First-principles data

* Zr₄MnFe₃ [No. 123]: MACE-MPA-0 (machine-learned potential) mean atomic volume 16.1 Å^3/atom